Crystal, Symmetry, Method, "ωLO,max [cm-1]"
CuPS4, C2/c, r²SCAN and r²SCAN+rVV10, 631
PdSiSe3, C2/m, r²SCAN and r²SCAN+rVV10, 467
GaInSeS, P-3m1, r²SCAN and r²SCAN+rVV10, 302
WZrO4, I4_1/amd, r²SCAN+U and HSE06, 650
olivine-type Mn2GeSe4, -, r²SCAN and PBEsol+U, 304
SrAu2SnSe4, I222, r²SCAN and r²SCAN+rVV10, 242
Ga2Mg2Te2S3, P-3m1, r²SCAN and r²SCAN+rVV10, 445
W2Rb3Cl9, P6_3/mmc, r²SCAN+U+rVV10 and HSE06, 329
GaPdLiF6, P-31c, r²SCAN and HSE06, 594
Sr6Bi2O11, P1, r2SCAN, 641
CaNi2Fe(PO4)3, Imma, r²SCAN+U and PBEsol+U, 1168
cubic perovskite SnBaO3, -, r2SCAN, 710
orthorhombic MgSiN2, Pna2_1, r2SCAN, 1036
MnCsCl3, R-3m, r²SCAN+U+rVV10 and HSE06, 300
MgHfN2, Pnma, r2SCAN, 774
MgPt3S6O24, R3, r²SCAN and HSE06, 1316
Cu2UO2(PO4)2, C2/m, r²SCAN and HSE06, 1216
beta-Dy2B4O9, -, r2SCAN, 1439
KRuO4, I41/a, PBEsol+U, 907
SrCa2F6, I4/mmm, r2SCAN, 449
Ba3SiS5, Pnma, r²SCAN and r²SCAN+rVV10, 577
CoBiCaO5, P2_1/c, r²SCAN+U and HSE06, 702
V2CrScO6, P1, r²SCAN+U and HSE06, 756
CdMgO2, Cm, r2SCAN, 630